[r2SCAN meta-GGA] tau-Ti₃Ni₂₀B₆: ε_2 at 0.5 eV excluding the intraband (Drude) term = 47, ε_2 at 0.75 eV excluding the intraband (Drude) term = 62, ε_2 at 1 eV excluding the intraband (Drude) term = 33, ε_2 at 1.25 eV excluding the intraband (Drude) term = 35, ε_2 at 1.5 eV excluding the intraband (Drude) term = 34, ε_2 at 2 eV excluding the intraband (Drude) term = 30